DFT results

Task: estimate the r²SCAN+rVV10 result for a surface Mo atom (bonded to 10 Mo, and to 3 C of the adsorbate; level with the adsorbate-free surface's top heavy atom) beside intact adsorbed aniline on bare Mo(110) (coverage 0.89 per nm²).
Answer: length of the shortest molybdenum–molybdenum bond 2.70 Å, maximum bond distance r$_{max}$(Mo–Mo) 3.17 Å, minimum substrate–adsorbate bond length d(Mo–C) 2.20 Å and longest Mo–C bond length to the adsorbate 2.54 Å